Calculated properties

| Compound | Symmetry | Case | Method | Remark | Result |
|---|---|---|---|---|---|
| orthorhombic CuInZrSe₃ | Cmcm | Nb at the Zr position (Nb_Zr) | HSE06 hybrid DFT | - | charge-state transition level (0/1-) referenced to the VBM 0.45 eV; charge-state transition level (0/1-) under the CBM 0.34 eV |
| CaBi2HfO6 | R3 | Nb on Hf's site | r²SCAN with HSE06 band edges | - | charge-state transition level (1+/0) referenced to the VBM 3.10 eV; charge-state transition level (1+/0) under the CBM 1.19 eV; charge-state transition level (1-/3-) referenced to the VBM 3.44 eV; charge-state transition level (1-/3-) under the CBM 0.85 eV |
| cubic ordered Ba₀.₂₅Sr₀.₇₅F₂ | Pm3̄m | F interstitial (Fᵢ) | r²SCAN with HSE06 band edges | - | charge-state transition level (1+/0) referenced to the VBM 0.39 eV |
| B6P | R-3m | O on P's site | DD-RSH-CAM | - | charge-state transition level (1+/0) referenced to the VBM 0.43 eV; charge-state transition level (1+/0) under the CBM 2.93 eV; charge-state transition level (0/1-) referenced to the VBM 2.23 eV; charge-state transition level (0/1-) under the CBM 1.13 eV |
| alpha-quartz GeO2 | P3121 | P on Ge's site next to Y on Ge's site | PBE0 | - | charge-state transition level (1+/0) referenced to the VBM 1.68 eV |
| Na3BP2 | P21/c | interstitial B | r²SCAN with HSE06 band edges | further charges may be stable | charge-state transition level (1-/2-) referenced to the VBM 2.23 eV; charge-state transition level (1-/2-) under the CBM 0.37 eV; charge-state transition level (2-/3-) referenced to the VBM 2.61 eV; charge-state transition level (2-/3-) under the CBM 0.00 eV |
| monoclinic Hf₃N₄ | C2/m | O at the N position (O_N), on the 4i (0.15, 0, 0.34) site | r²SCAN with HSE06 band edges | further charges may be stable | charge-state transition level (1+/0) referenced to the VBM 1.88 eV |
| rhombohedral perovskite LaAlO₃ | - | Hf–N defect pair (Hf_Al–N_O) | HSE06 hybrid DFT | Hf_Al–N_O(+4) has rearranged away from the named sites; Hf_Al–N_O(+4) may not be converged | charge-state transition level (4+/2+) referenced to the VBM 1.04 eV; charge-state transition level (4+/2+) under the CBM 4.42 eV |
| Cd2AsCl2 | P21/c | Cl vacancy, site 4e at 0.42 0.2 0.92 | r²SCAN+rVV10 with HSE06 band edges | - | charge-state transition level (1-/3-) referenced to the VBM 1.71 eV; charge-state transition level (1-/3-) under the CBM 0.20 eV |
| trigonal SrAs₂O₆ | P3̄1m | Mo at the As position (Mo_As) | r²SCAN with HSE06 band edges | - | charge-state transition level (0/1-) referenced to the VBM 4.79 eV; charge-state transition level (0/1-) under the CBM 0.81 eV |
| α-quartz SiO2 | P3221 | N on O's site next to a vacancy of O | r2SCAN meta-GGA | N_O–v_O(+1) is lower with its parts further apart | charge-state transition level (1+/1-) referenced to the VBM 2.92 eV |
| FeOCl-type TiNI | - | Te at the I position (Te_I) | r²SCAN+rVV10 with HSE06 band edges | - | charge-state transition level (3+/2+) referenced to the VBM 0.04 eV |
| SrMgSbF | P4/nmm | Sb vacancy | DD-RSH-CAM | - | charge-state transition level (2+/1+) referenced to the VBM 0.38 eV; charge-state transition level (2+/1+) under the CBM 1.60 eV; charge-state transition level (1+/0) referenced to the VBM 1.71 eV; charge-state transition level (1+/0) under the CBM 0.27 eV |
| BaIn2O4 | P21/c | interstitial In | r²SCAN with HSE06 band edges | further charges may be stable | charge-state transition level (3+/1+) referenced to the VBM 2.05 eV; charge-state transition level (3+/1+) under the CBM 0.65 eV |
| orthorhombic Au₂(SeO₃)₂(SeO₄) | Cmc2₁ | O vacancy (V_O), crystallographic site 4a located at 0, 0.29, 0.81 | HSE06 hybrid DFT | further charges may be stable | charge-state transition level (2+/0) referenced to the VBM 0.64 eV; charge-state transition level (2+/0) under the CBM 2.03 eV |
| In2AlAs3 | I-4m2 | O on As's site, site 4f at 0 0.5 0.57 | HSE06 hybrid DFT | - | charge-state transition level (1+/1-) referenced to the VBM 0.79 eV; charge-state transition level (1+/1-) under the CBM 0.33 eV |
| monoclinic Cu₂CdSnSe₂S₂ | C2 | Sb at the Sn position (Sb_Sn) | HSE06 hybrid DFT | - | charge-state transition level (1+/0) referenced to the VBM 0.61 eV; charge-state transition level (1+/0) under the CBM 0.25 eV |
| CuAu-ordered CuInS₂ | - | In antisite on the S site (In_S) | HSE06 hybrid DFT | - | charge-state transition level (1+/0) referenced to the VBM 0.83 eV; charge-state transition level (1+/0) under the CBM 0.41 eV; charge-state transition level (0/1-) referenced to the VBM 1.23 eV; charge-state transition level (0/1-) under the CBM 0.01 eV |
| Tb3WO6(BO3) | P63 | interstitial W | r²SCAN with HSE06 band edges | further charges may be stable; 4f levels left out | charge-state transition level (6+/5+) referenced to the VBM 1.80 eV; charge-state transition level (6+/5+) under the CBM 3.06 eV; charge-state transition level (5+/4+) referenced to the VBM 1.92 eV; charge-state transition level (5+/4+) under the CBM 2.94 eV; charge-state transition level (4+/3+) referenced to the VBM 3.00 eV; charge-state transition level (4+/3+) under the CBM 1.86 eV |
| karrooite (MgTi₂O₅) | - | O interstitial (Oᵢ) | r²SCAN with HSE06 band edges | further charges may be stable | charge-state transition level (3+/2+) referenced to the VBM 0.56 eV |
| CaZr(SO4)3 | R3c | interstitial Ca | r²SCAN with HSE06 band edges | further charges may be stable | charge-state transition level (1+/0) referenced to the VBM 5.45 eV; charge-state transition level (1+/0) under the CBM 0.45 eV |
| stibiocolumbite (NbSbO₄) | - | Nb vacancy (V_Nb) | r²SCAN with HSE06 band edges | - | charge-state transition level (1-/3-) referenced to the VBM 1.24 eV |
| Hf3Ni4Bi4 | I-42m | Bi vacancy, site 4e at 0 0 0.27 | HSE06 hybrid DFT | further charges may be stable | charge-state transition level (1+/0) referenced to the VBM 0.33 eV; charge-state transition level (1+/0) under the CBM 0.23 eV |
| ZnGa3ON3 | P1 | O on N's site, site 1a at 0.15 0.33 0.44 | r²SCAN with HSE06 band edges | - | charge-state transition level (1+/0) referenced to the VBM 2.58 eV |
| amorphous Si3N4 | - | N vacancy, mean over sites | HSE06 hybrid DFT | this method failed its lab check in oxides; a learned potential made the glass; the carrier often lies away from the defect | charge-state transition level (2+/1+) referenced to the VBM 0.15 eV; charge-state transition level (2+/1+) under the CBM 4.06 eV |
| ilmenite-type LiNbO3 | R-3 | Li on Nb's site | r²SCAN with HSE06 band edges | further charges may be stable | charge-state transition level (4+/3+) referenced to the VBM 0.67 eV; charge-state transition level (3+/2+) referenced to the VBM 1.24 eV |
| monoclinic AlV₃O₉ | C2/c | vanadium antisite on the Al site | r²SCAN with HSE06 band edges | further charges may be stable | charge-state transition level (2+/1+) referenced to the VBM 1.72 eV; charge-state transition level (2+/1+) under the CBM 2.18 eV; charge-state transition level (1+/0) referenced to the VBM 2.58 eV; charge-state transition level (1+/0) under the CBM 1.32 eV |
| high-temperature BaSiO₃ | - | Fe at the Si position (Fe_Si) | r²SCAN with HSE06 band edges | - | charge-state transition level (2+/1+) referenced to the VBM 0.61 eV |
| LiNbO3-type MgSnO₃ | - | Mg vacancy (V_Mg) | HSE06 hybrid DFT | further charges may be stable | charge-state transition level (4+/3+) referenced to the VBM 0.13 eV; charge-state transition level (4+/3+) under the CBM 4.01 eV; charge-state transition level (3+/2+) referenced to the VBM 0.54 eV; charge-state transition level (3+/2+) under the CBM 3.61 eV; charge-state transition level (2+/0) referenced to the VBM 1.08 eV; charge-state transition level (2+/0) under the CBM 3.07 eV |
| zinc-blende GeSi | F-43m | La on Ge's site | HSE06 hybrid DFT | - | charge-state transition level (1+/0) referenced to the VBM 0.30 eV; charge-state transition level (1+/0) under the CBM 0.79 eV; charge-state transition level (0/1-) referenced to the VBM 0.40 eV; charge-state transition level (0/1-) under the CBM 0.70 eV |
| β-Ga2O3 | C2/m | Hf on Ga's site next to a vacancy of O | r2SCAN meta-GGA | at or just beyond a band edge in HSE06 | charge-state transition level (1+/0) referenced to the VBM 3.35 eV |
| amorphous TiO2 | - | Ni on Ti's site, mean over sites | r2SCAN meta-GGA | the same calculation in HSE06 failed its lab check; a learned potential made the glass | charge-state transition level (1-/2-) referenced to the VBM 1.31 eV; charge-state transition level (2-/3-) referenced to the VBM 3.04 eV |